Computed values

Task: estimate the DFT (LDA) result for SnCuO2 (P4mm) (remark: doubtful: it relaxed to a cell whose proportions differ from the given one's by over 8%).
Answer: density of states within about 0.2 eV of the Fermi level 0.463 states/eV per atom and mean Fermi velocity 3.392 10⁵ m/s